Simulation summary

w-AlN:B with B at 25% of cation sites, zero pressure, one Al$_{36}$B$_{12}$N$_{48}$ SQS
functional: PBEsol
longitudinal sound speed along c at open circuit: 10.90 km/s

monoclinic HfO2 (P21/c), vacancy of Hf next to a vacancy of O, charge -1, spin 1/2, on the O site with 3 Hf at a mean 2.08 Å, about C1 symmetry, nucleus: O with 3 Hf at 2.04 to 2.11 Å, 2.55 Å from the atom with the most spin
functional: r2SCAN on HSE06 geometries
remark: this charge is never the stable one; the sign means little, as η is near 1
quadrupole coupling eQVzz/h of ¹⁷O: -0.72 MHz

gas-phase reaction Te(OiPr)2 + H2O → Te(OH)(OiPr) + iPrOH
functional: r2SCAN-D4//PBE0-D3(BJ)
remark: not checked against measurements
reaction enthalpy at 298 K: 12.3 kJ/mol

the aqueous cleavage of the Si-H bond of Si(OH)2F-H by water, 3 further explicit waters, in pure water, an alternative to the lowest path found, associative path
functional: r2SCAN-D4/SMD//B3LYP-D4
remark: this method missed its lab check
Gibbs energy barrier at 25 °C (largest rise from the reactants or any minimum reached first): 68.9 kJ/mol

free pair of neutral copper and osmium atoms, lowest state found, head-on (180° c.m. scattering), c.m. energies
functional: scalar-relativistic PBE0
remark: not checked against measurements; lacks spin-orbit coupling, which matters here
distance of closest approach (at 1 eV): 1.853 Å
distance of closest approach (at 3 eV): 1.750 Å
distance of closest approach (at 10 eV): 1.561 Å
distance of closest approach (at 30 eV): 1.336 Å
distance of closest approach (at 100 eV): 1.085 Å

Si-doped Σ13 (320)[001] symmetric tilt grain boundary in fcc Cu, most stable solute configuration, Γ = 1/0.69 atoms/nm²
functional: r²SCAN
shortest Si-Cu distance from the solute: 2.25 Å
Bader charge of the Si solute: 0.21 e
Voronoi volume of the Si solute: 10.9 Å³

initially bare Pt(111), after adsorbing 11.2 O per nm², reaction O(g) → O(surface), 0.80 nm² cell
functional: rev-vdW-DF2//r2SCAN+rVV10
remark: r2SCAN+rVV10 missed its lab check; a rebuilt layer, which a real surface needn't reach; r2SCAN+rVV10's magnetism here may be an artefact
mean reaction energy (from zero up to this coverage): -4.01 eV

Ni-for-Al substitution at the Σ5 (210)[001] symmetric tilt grain boundary in NiAl of CsCl type, a single antisite in a boundary cell of area 0.73 nm²
functional: RPBE
remark: not checked against measurements
segregation energy from a substitutional site in bulk NiAl (negative if bound) (most stable site): -0.31 eV

amorphous InZnO_x (In/Zn = 1/5), Zn atom (bonded to 5 O; 3.53 Å from the defect) at interstitial H (charge -1; as a hydroxyl; nearest metals In at 2.3 Å, Zn at 2.4 Å, Zn at 2.5 Å, Zn at 2.5 Å and Zn at 2.6 Å)
functional: HSE06 on r2SCAN geometries
remark: such values missed their lab check; a learned potential made the glass; metals trap two of the electrons, and in HSE06 such forms are almost never as stable as charge +1; the sign means little, as η is near 1
quadrupole coupling C_Q of ⁶⁷Zn: -22.5 MHz

aqueous conversion of [Sc(HO2)(H2O)5]²⁺ (distorted pentagonal bipyramidal, singlet, ligand bound by 1 O and 1 OH, protonated at coordinated O) to [Sc(HO2)(H2O)6]²⁺ (dodecahedral, singlet, ligand bound by 1 O and 1 OH, protonated at coordinated O), balanced by liquid water; ligand, in any protonation state: peroxide
functional: r2SCAN-D4/SMD//B3LYP-D4 with no outer waters
remark: not checked against measurements
standard Gibbs energy change at 25 °C: 11.7 kJ/mol

TiN (Fm-3m), free-standing 1.48 nm thick (100) film, 7 atomic layers, 300 K, current along [011]
functional: RPBE on rescaled r2SCAN geometries
remark: not checked against measurements
ballistic conductance per width (Fermi level shifted by -0.2 eV): 20.7 G₀/nm
ballistic conductance per width (Fermi level shifted by -0.1 eV): 22.2 G₀/nm
ballistic conductance per width (Fermi level shifted by +0.1 eV): 25.4 G₀/nm
ballistic conductance per width (Fermi level shifted by +0.2 eV): 27.0 G₀/nm

oxygen vacancy in amorphous indium–gallium–zinc oxide (In:Ga:Zn atomic ratio 1:1:2), number of atoms: 162, sample index: 1, Fermi level: CBM, reference: ½O$_2$
functional: DD-PBE0
remark: a learned potential made the glass; not checked against measurements; corrected for the glass's own relaxation
lowest formation energy plus long-range migration barrier (charge +2): 4.61 eV